We ran transition-state theory on HSE06-D3(BJ)//r2SCAN+rVV10 on the reaction O-H* + Ta(NMe2)5 → O-Ta(NMe2)4* + HNMe2 (Ta(NMe2)5 = pentakis(dimethylamido)tantalum) at a full inhibitor layer of bis(dimethylamino)dimethylsilane (bound by SiMe2(NMe2)2 + H* → SiC4H12N* + C2H7N; 2.1 per nm²) on amorphous SiO2 surface with an OH density of 4.1 nm⁻² (1.45 nm² periodic slab, gas held at 10 Pa) (remark: not checked against measurements; an unconfirmed saddle; one patch of a glass that a learned potential made; the slab has a lower form; with estimated vibrations) and found that its log10(r_net / s⁻¹) per site at 150 °C, competing reactions neglected is -14.3, its log10(r_net / s⁻¹) per site at 250 °C, competing reactions neglected is -12.7 and its log10(r_net / s⁻¹) per site at 350 °C, competing reactions neglected is -11.6. We ran transition-state theory on r2SCAN+rVV10 on the reaction [S]* + Hf(NEtMe)4 → NEtMe* + [S]Hf(NEtMe)3* (Hf(NEtMe)4 = tetrakis(ethylmethylamido)hafnium) at a full inhibitor layer of butanethiol (bound by BuSH → C4H9* + S* + ½ H2; 2.7 per nm²) on bare (110) face of tungsten (1.48 nm² periodic slab, gas held at 10 Pa) (remark: not checked against measurements; an unconfirmed saddle; the product can fall back, so it assumes a further step that takes 1 s; with estimated vibrations) and found that its log10(r_net / s⁻¹) per site at 150 °C, competing reactions neglected is -14.5, its log10(r_net / s⁻¹) per site at 250 °C, competing reactions neglected is -15.0 and its log10(r_net / s⁻¹) per site at 350 °C, competing reactions neglected is -15.9. We ran transition-state theory on optB88-vdW//r2SCAN+rVV10 on the reaction SiMe3(NMe2) → C5H14NSi* + H* (by C-H scission, on the surface's metal atoms; SiMe3(NMe2) = (dimethylamino)trimethylsilane) on bare TiN(100) (1.16 nm² cell, gas at 10 Pa) (remark: r2SCAN+rVV10 missed its lab check on sticking probabilities; assumes that the H is carried off) and found that its log10(r_net / s⁻¹) per site at 150 °C, competing reactions neglected is -6.9, its log10(r_net / s⁻¹) per site at 250 °C, competing reactions neglected is -6.1, its log10(r_net / s⁻¹) per site at 350 °C, competing reactions neglected is -5.6 and its log10(r_net / s⁻¹) per site at 450 °C, competing reactions neglected is -5.2. When the reaction RuCpEt(CO)2 → Ru(C5H5)Et(CO)* + CO* (RuCpEt(CO)2 = dicarbonyl(cyclopentadienyl)(ethyl)ruthenium) at a full inhibitor layer of acetic acid (bound by AcOH → C2H3O2* + ½ H2; 7.6 per nm²), less one molecule per cell, on bare (0001) face of ruthenium (1.57 nm² periodic slab, gas held at 10 Pa) is calculated with transition-state theory on r2SCAN+rVV10 (remark: not checked against measurements; a structure isn't fully relaxed; from a constrained structure, not a true saddle; the final products' energy is unknown; with estimated vibrations), the log10(r_net / s⁻¹) per site at 150 °C, competing reactions neglected is -25.9, the log10(r_net / s⁻¹) per site at 250 °C, competing reactions neglected is -21.5 and the log10(r_net / s⁻¹) per site at 350 °C, competing reactions neglected is -18.5.